Computed values

According to HSE06+SOC, p-type conduction in C14H8Ag2N8 in P-1 has a (S²σ/τ)_max at room temperature of 15 ×10¹⁰ W/(m K² s), a (S²σ/τ)_max at T = 600 K of 21 ×10¹⁰ W/(m K² s) and a (S²σ/τ)_max at T = 900 K of 22 ×10¹⁰ W/(m K² s).

According to HSE06+SOC, p-type conduction in Sr2Zn3O5 in Immm has a (S²σ/τ)_max at room temperature of 14 ×10¹⁰ W/(m K² s), a (S²σ/τ)_max at T = 600 K of 26 ×10¹⁰ W/(m K² s) and a (S²σ/τ)_max at T = 900 K of 38 ×10¹⁰ W/(m K² s).

According to HSE06+SOC, p-type conduction in La2N2Se in C2/c has a (S²σ/τ)_max at room temperature of 21 ×10¹⁰ W/(m K² s), a (S²σ/τ)_max at T = 600 K of 42 ×10¹⁰ W/(m K² s) and a (S²σ/τ)_max at T = 900 K of 64 ×10¹⁰ W/(m K² s).

At the HSE06+SOC level, p-type conduction in K2O2 in Cmce (remark: The holes are so heavy that they may hop rather than move in bands, which the calculation assumes) shows a (S²σ/τ)_max at room temperature of 12 ×10¹⁰ W/(m K² s), a (S²σ/τ)_max at T = 600 K of 16 ×10¹⁰ W/(m K² s) and a (S²σ/τ)_max at T = 900 K of 15 ×10¹⁰ W/(m K² s).

According to HSE06+SOC, holes in K2Sn2O3 in I213 has a (S²σ/τ)_max at room temperature of 2.0 ×10¹⁰ W/(m K² s), a (S²σ/τ)_max at T = 600 K of 5.5 ×10¹⁰ W/(m K² s) and a (S²σ/τ)_max at T = 900 K of 9.9 ×10¹⁰ W/(m K² s).

At the r2SCAN+SOC level, p-type conduction in LiCl·H2O in Cmcm shows a (S²σ/τ)_max at room temperature of 26 ×10¹⁰ W/(m K² s), a (S²σ/τ)_max at T = 600 K of 41 ×10¹⁰ W/(m K² s) and a (S²σ/τ)_max at T = 900 K of 45 ×10¹⁰ W/(m K² s).

According to HSE06+SOC, conduction-band electrons in Cd4BeTe5 in I-4 has a maximum power factor divided by relaxation time at 900 K with a Seebeck coefficient magnitude of at least 100 μV/K of 6.7 ×10¹⁰ W/(m K² s).

According to r2SCAN+SOC, p-type conduction in C2H4AgN5O5 in Cc (remark: The holes are so heavy that they may hop rather than move in bands, which the calculation assumes) has a (S²σ/τ)_max at room temperature of 2.6 ×10¹⁰ W/(m K² s), a (S²σ/τ)_max at T = 600 K of 2.1 ×10¹⁰ W/(m K² s) and a (S²σ/τ)_max at T = 900 K of 1.9 ×10¹⁰ W/(m K² s).

At the r2SCAN+SOC level, holes in LaAs2P3 in P21/m (remark: The undoped crystal's own electrons and holes change the coefficient by 10 μV/K or more up to 10²⁰ per cm³ at 300 K, up to 10²⁰ at 600 K and up to 10²⁰ at 900 K, and the second set's often at heavier doping and lower temperature too. Those values, of which some even have their sign reversed, hang on the overlap, and on giving electrons and holes the same relaxation time. r2SCAN can close a real gap. HSE06 gives these bands a gap of 0.09 eV) shows a (S²σ/τ)_max at room temperature of 7.2 ×10¹⁰ W/(m K² s), a (S²σ/τ)_max at T = 600 K of 15 ×10¹⁰ W/(m K² s) and a (S²σ/τ)_max at T = 900 K of 21 ×10¹⁰ W/(m K² s).

According to r2SCAN+SOC, conduction-band electrons in Ag2BO2F in Cmcm has a (S²σ/τ)_max at room temperature of 4.0 ×10¹⁰ W/(m K² s), a (S²σ/τ)_max at T = 600 K of 11 ×10¹⁰ W/(m K² s) and a (S²σ/τ)_max at T = 900 K of 20 ×10¹⁰ W/(m K² s).

According to HSE06+SOC, p-type conduction in Ag9GaS6 in P1 has a (S²σ/τ)_max at room temperature of 7.3 ×10¹⁰ W/(m K² s), a (S²σ/τ)_max at T = 600 K of 18 ×10¹⁰ W/(m K² s) and a (S²σ/τ)_max at T = 900 K of 27 ×10¹⁰ W/(m K² s).

According to r2SCAN+SOC, p-type conduction in Ba5BiSbO2 in P4/mmm (remark: The undoped crystal's own electrons and holes change the coefficient by 10 μV/K or more up to 10¹⁸ per cm³ at 600 K and up to 10¹⁹ at 900 K, and the second set's often at heavier doping and lower temperature too. Those values, of which some even have their sign reversed, hang on the gap, and on giving electrons and holes the same relaxation time. r2SCAN usually makes a gap too narrow. HSE06 gives these bands a gap of 0.52 eV) has a (S²σ/τ)_max at room temperature of 3.2 ×10¹⁰ W/(m K² s), a (S²σ/τ)_max at T = 600 K of 11 ×10¹⁰ W/(m K² s) and a (S²σ/τ)_max at T = 900 K of 18 ×10¹⁰ W/(m K² s).

According to HSE06+SOC, conduction-band electrons in CdBeSe2 in I-42d has a (S²σ/τ)_max at room temperature of 1.7 ×10¹⁰ W/(m K² s), a (S²σ/τ)_max at T = 600 K of 4.7 ×10¹⁰ W/(m K² s) and a (S²σ/τ)_max at T = 900 K of 8.3 ×10¹⁰ W/(m K² s).

At the r2SCAN+SOC level, holes in CoPS in Pbca (remark: The undoped crystal's own electrons and holes change the coefficient by 10 μV/K or more up to 10¹⁸ per cm³ at 900 K, and the second set's often at heavier doping and lower temperature too. Those values hang on the gap, and on giving electrons and holes the same relaxation time. r2SCAN usually makes a gap too narrow. HSE06 gives these bands a gap of 1.88 eV) shows a (S²σ/τ)_max at room temperature of 11 ×10¹⁰ W/(m K² s), a (S²σ/τ)_max at T = 600 K of 29 ×10¹⁰ W/(m K² s) and a (S²σ/τ)_max at T = 900 K of 43 ×10¹⁰ W/(m K² s).

At the HSE06+SOC level, p-type conduction in Na3NpO4(OH)2 in Fdd2 shows a (S²σ/τ)_max at room temperature of 5.3 ×10¹⁰ W/(m K² s), a (S²σ/τ)_max at T = 600 K of 5.4 ×10¹⁰ W/(m K² s) and a (S²σ/τ)_max at T = 900 K of 4.9 ×10¹⁰ W/(m K² s).

According to r2SCAN+SOC, conduction-band electrons in NaNbO2 in P6_3/mmc has a (S²σ/τ)_max at room temperature of 17 ×10¹⁰ W/(m K² s), a (S²σ/τ)_max at T = 600 K of 47 ×10¹⁰ W/(m K² s) and a (S²σ/τ)_max at T = 900 K of 76 ×10¹⁰ W/(m K² s).